| crystal | space group | case | method | result |
|---|---|---|---|---|
| NaLiTaNbO6 | R3 | - | DFT-LDA | effective mass of electrons 1.31 m₀ |
| InGaAl2N4 | P3m1 | [0001] axis strained uniaxially by +1% | GGA-PBE | volume 12 Å³ per atom |